| crystal | space group | system | theory | remark | substitution energy [eV] |
|---|---|---|---|---|---|
| In₈GaSn₆ | R3̄, No. 148 | In-site Cd (Cd(In)) (13-fold site), substituted fraction x = 1/16 | r²SCAN | doubtful: it includes the strain energy of another functional's geometry | 0.21 |
| Ga₆P₅Sb | P3m1, No. 156 | Ga-site Zn (Zn(Ga)) (site 3 of 6), substituted fraction x = 1/18 | GGA-PBEsol | - | 0.30 |
| Ti₂Zn₅Sn | Pbam, No. 55 | Ti-site Zr (Zr(Ti)), substituted fraction x = 1/8 | HSE | - | -0.45 |
| geikielite (MgTiO3) | R-3 | Au substituting for Mg, 1 in 8 | PET-OMat-S (machine-learned potential) | - | 7.44 |
| ordered In₀.₄Al₀.₆Sb | Cm, No. 8 | In-site Sn (Sn(In)), substituted fraction x = 1/6 | r²SCAN | - | 1.23 |
| magnesium tetraphosphide (MgP₄) | P1̄, No. 2 | P-site As (As(P)) (4-fold site), substituted fraction x = 1/24 | MACE-MPA-0 (machine-learned potential) | - | 0.25 |
| δ-Al₃Ni₂ | - | Ni-site Pt (Pt(Ni)), substituted fraction x = 1/12 | GGA-PBEsol | - | -0.78 |
| LaPdCd | P31m | Au substituting for Pd (next to 3 Cd and 6 La), 1 in 9 | MS-PBEl | doubtful: it includes the strain energy of another functional's geometry | -0.09 |
| WO3 | Pm-3m | Au substituting for W, 1 in 8 | MS-B86bl | doubtful: it includes the strain energy of another functional's geometry | 11.26 |
| LaCo3CuC | P6/mmm | N substituting for C, 1 in 6 | r2SCAN+SOC | - | -0.16 |
| α-La₂W₂O₉ | - | W-site Bi (Bi(W)) (5-fold site), substituted fraction x = 1/4 | GGA-PBEsol | doubtful: two programs disagree under PBEsol | 7.70 |
| LaYGeSe | R3m, No. 160 | Ge-site Sb (Sb(Ge)), substituted fraction x = 1/7 | PET-OMAD-S (machine-learned potential) | - | -0.68 |
| LaSn2Sb | P4/mmm | As substituting for Sb, 1 in 8 | PET-OMAD-S (machine-learned potential) | - | -0.13 |
| WSnS₄ | - | Sn-site Cr (Cr(Sn)) in a sheet, substituted fraction x = 1/6 | BLYP | doubtful: it includes the strain energy of another functional's geometry | -1.49 |
| LaZnSi | P6₃/mmc, No. 194 | Zn-site In (In(Zn)), substituted fraction x = 1/12 | MACE-MPA-0 (machine-learned potential) | - | 0.48 |
| infinite-layer LaNiO₂ | - | O-site Cl (Cl(O)), substituted fraction x = 1/16 | HSE | - | 3.30 |